Computed values

compound, space group, case, functional, remark, energy relative to the P-3m1 ordering with 33% unlike pairs [meV atom⁻¹]
Ba₃OS₂, No. 164, P3m1 atomic arrangement with 33% mixed pairs, HSE06, -, 0.000
SeSn₃Te₂, No. 164, P3m1 atomic arrangement with 17% mixed pairs, LDA, doubtful: it includes the strain energy of another functional's geometry, 1.214